| Formula | Symmetry | System | Theory | Formation energy [eV atom⁻¹] |
|---|---|---|---|---|
| Ba2Pt5Ge3 | Ibam, No. 72 | - | r2SCAN | -0.77 |
| YCuS2 | P3m1 | - | r2SCAN | -1.60 |
| LuSi2 | I4/mmm, No. 139 | - | r2SCAN | -0.22 |
| Nb7SbSi8O32 | I-42m, No. 121 | - | r2SCAN | -2.73 |
| Fe5Al6 | Immm, No. 71 | - | r2SCAN | -0.20 |
| HfSn6Te8 | R-3 | - | r2SCAN+rVV10 | -0.32 |
| Zr4GeSi7 | P-1 | - | r2SCAN | -0.65 |
| CaMg2F6 | P42/mnm, No. 136 | - | r2SCAN | -3.92 |
| LiBiO3 | R-3, No. 148 | - | HSE06 | -1.13 |
| wurtzite-stannite Cu2CdSiSe4 | - | - | HSE06 | -0.53 |
| Mn4Sb3Te | P-6m2, No. 187 | - | r2SCAN | -0.28 |
| Cu2CdGeSeS3 | Cm, No. 8 | - | r2SCAN | -0.49 |
| MnCoSi2 | P21, No. 4 | - | r2SCAN | -0.36 |
| Lu2WO6 | P2/c, No. 13 | - | HSE06 | -3.08 |
| Ba3Ga3NbSi2O14 | P321, No. 150 | - | HSE06 | -2.74 |
| Y3Pd4Al7 | C2/m, No. 12 | spin polarization neglected | r2SCAN+rVV10 | -0.83 |